r2SCAN+rVV10 run on Y3PTe2 (No. 12), (10-1) face, terminated by Y over YPTe2 finished: mean tensile surface stress (τ11 + τ22)/2 = 1.4 N/m
r2SCAN+rVV10 run on Ba2CaTe3 (No. 164), (10-12) face, terminated by Ba2CaTe3 over Ba2CaTe3 finished: mean tensile surface stress (τ11 + τ22)/2 = 0.6 N/m
r2SCAN run on catamarcaite (Cu6GeWS8), (10-10) face, terminated by a half layer of Cu4S4 over CuWS2 finished: mean tensile surface stress (τ11 + τ22)/2 = -0.4 N/m
r2SCAN run on Pr2Ti2O5S2 (I4/mmm), (001) surface, ending in S over Pr (remark: 4f levels left out) finished: mean tensile surface stress (τ11 + τ22)/2 = 1.7 N/m
r2SCAN+rVV10 run on BaYAgSe3 (No. 11), (10-1) face, terminated by Ba over Se finished: mean tensile surface stress (τ11 + τ22)/2 = -0.5 N/m
r2SCAN run on Fe2Co2Ge (No. 166), (0001) face, terminated by a half layer of Ge over Co finished: mean tensile surface stress (τ11 + τ22)/2 = 1.5 N/m
r2SCAN run on Ti5CuSb2 (No. 140), (110) face, terminated by a half layer of Ti2Sb2 over 2 Ti finished: mean tensile surface stress (τ11 + τ22)/2 = 2.4 N/m
r2SCAN+rVV10 run on AgIn2SbTe2 (No. 119), (116) face, terminated by AgIn2SbTe2 over AgIn2SbTe2 finished: mean tensile surface stress (τ11 + τ22)/2 = 0.4 N/m